Simulation summary

DD-r²SCAN gives the fluorine–germanium complex (F$_{O}$–Ge$_{Y}$) in cubic yttria [Ia$\bar{3}$] (lowest formation energy configuration for each q) (remark: the supercell may bias an open shell's anisotropy; not checked against measurements) a lowest principal value of the elastic dipole (positive if it expands the crystal) (charge -1, Fermi level at the valence band top) of 2.5 eV, a middle principal value of the elastic dipole (positive if it expands the crystal) (charge -1, Fermi level at the valence band top) of 8.3 eV and a highest principal value of the elastic dipole (positive if it expands the crystal) (charge -1, Fermi level at the valence band top) of 10.1 eV.